DFT results

HISS gives a 2D form of Hf2S3Se (P2_1/m) (layer number N = 1) a CBM depth below vacuum of 4.95 eV.
PBEsol predicts that Hf2Si (dihafnium silicide) (I4/mcm) has a density of states N(E) averaged over approximately EF ± 0.4 eV of 0.465 states/eV per atom.
HSE06 gives the (100) facet of Ta3Al2 (P4/mbm) (thickness t = 10.4 Å) a density of states N(E) averaged over approximately EF ± 0.2 eV of 0.489 states/eV per atom.
LDA predicts that a Sb_Se center in Pb2SnS2Se (P-3m1) (on 1 of 4 sublattice sites) (remark: doubtful) has a substitution energy of 1.55 eV.
HSE06 predicts that a neutral K vacancy in CsKS (P4/nmm) (24-atom cell) (remark: doubtful: the result may have an error that comes from the set-up or the analysis) has a calculated largest gap near EF of 3.092 eV.
HISS gives vanadium incorporated on the Mo sublattice in MoAl5 (P6_322) (on 1 of 6 sublattice sites) a density of states N(E) averaged over approximately EF ± 0.4 eV of 0.139 states/eV per atom.
HSE06 predicts that a Vac_Ga⁰ center (site 3 of 6) in InGa6P5As2 (R3m) (vs. pure elements, 42 atoms/cell) (remark: doubtful: it includes the strain energy of another functional's geometry) has a defect formation energy of 2.47 eV.
LDA gives the (110) facet of BaScAuTe3 (Cmcm) (thickness t = 12.5 Å) (remark: doubtful: the cells may differ in a second way, such as a distortion that only some of them made, so their differences needn't come from the stated change) a VBM depth below vacuum of 4.99 eV.
HSE06 gives CdZn6O7 (C2) a lattice parameter a of 10.35 Å, a cell parameter along the b axis of 4.646 Å, a lattice parameter c of 7.336 Å and a lattice angle β of the conventional cell of 98.21 degrees.
r2SCAN predicts that orthorhombic inverse perovskite Sr3SiO has a formation energy from the elements of -1.50 eV/atom.
HSE06 gives a Vac_Y⁰ center in YRh2As2 (P4/nmm) (30-atom host supercell) a density of states N(E) averaged over approximately EF ± 0.4 eV of 0.445 states/eV per atom.
HSE06 predicts that Y3Zr3TaN8 (R-3m) has a density of states N(E) averaged over approximately EF ± 0.4 eV of 0.136 states/eV per atom.
PBEsol predicts that Ti2SiGe3 (C2) has a calculated band gap Eg of 0.00 eV.
BLYP gives the (110) facet of NbRuNiAl (F-43m) (thickness t = 10.7 Å) an electron work function of 3.68 eV.
r2SCAN gives the (11-20) facet of AlB2-type uranium disilicide (thickness t = 8.0 Å) a net magnetization of 0.83 μ_B/atom.
PBEsol predicts that Bi2PbSnO6 (R3) has a formation energy from the elements of -1.34 eV/atom.